Calculated properties

Q: What does HSE06@PBE give for Hg1 Se6 Zn5 (Pm, monoclinic) (under biaxial strain of -1% in the (001) plane)?
A: The calculated band-gap energy is 1.60 eV.

Q: What does PBEsol+U give for Ca2 O6 Ti1 Zr1 (P4/mmm, tetragonal) (with the lattice vectors of Sr₂ZrTiO₆)?
A: The calculated band-gap energy is 2.06 eV.

Task: estimate the GGA-PBEsol result for B1 Ni1 Pd1 (Pmn2₁, orthorhombic).
Answer: formation energy per atom -0.18 eV/atom

Q: What does r²SCAN give for C2 Si1 Ti1 (R3m, rhombohedral)?
A: The mh* (harmonic average over directions) is 1.371 m₀, the G_VRH is 77.23 GPa, the E_Hill is 204.2 GPa, the elastic tensor component C11 is 360.4 GPa and the elastic tensor component C12 is 107.9 GPa.